Simulation summary

Calculations on Ca3PClBr2 (P4/mmm) with HSE06 yield an electron effective mass m* of 0.41 m_e.
With HSE06, we obtain for breathing pyrochlore Cr4InCuSe8 (collinear uudd ordering) a net magnetization of 0.00 μ_B/atom.
Calculations on A15 Mo3Si (Pm-3n) (-3% biaxial strain in the (001) plane) with r2SCAN (remark: doubtful) yield an average DOS within approximately ±0.2 eV of the Fermi level of 0.457 states/eV per atom.
With r²SCAN+D3(BJ), we obtain for C2H6N10S2 (P-1) an atomic volume of 10.4 Å³ per atom.
With r²SCAN+D3(BJ), we obtain for Y2H2BrI3 (P-3m1, No. 164) (ordered P-3m1 structure with 5% unlike-atom pairs) a heat of formation of -1.67 eV/atom.
Calculations on GaFe5 (P-3m1, No. 164) with PBEsol yield an atomic volume of 11.5 Å³ per atom.
With MACE-MPA-0 (machine-learned potential), we obtain for In3Pd2RhY2La (Amm2, No. 38) a modulus of rigidity (Hill average) of 26.29 GPa, a modulus of elasticity (Hill average) of 71.14 GPa, a ν (Hill average) of 0.353, a polycrystalline P-wave velocity of 3.839 km/s, a vt (polycrystal) of 1.829 km/s and a Debye characteristic temperature from elastic data of 215.6 K.
Calculations on NiCuO2 (R-3m, No. 166) with r2SCAN yield a net magnetization of 0.25 μ_B/atom.
Calculations on CuRu2Co (P4/mmm, No. 123) with SevenNet-0 (machine-learned potential) (remark: without LO-TO splitting) yield an ω_max(Γ) of 235 1/cm.
Calculations on AlIr2B (Cmcm, No. 63) with PET-OMat-S (machine-learned potential) (remark: without LO-TO splitting) yield an ω_max(Γ) of 630 1/cm.
With MS-B86bl, we obtain for Ti6Sc2N (Fm-3m, No. 225) an average DOS within approximately ±0.2 eV of the Fermi level of 1.237 states/eV per atom.
Calculations on Al3Au3Zr2Sc (Amm2, No. 38) with r2SCAN yield an average DOS within approximately ±0.2 eV of the Fermi level of 0.366 states/eV per atom.